[vdW-DF3-opt2] Au9In3Bi2Sb in R3 (remark: doubtful: it includes the strain energy of another functional's geometry): energy of mixing from Au3InBi and Au3InSb in the P3m1 structure = -1.284 meV/atom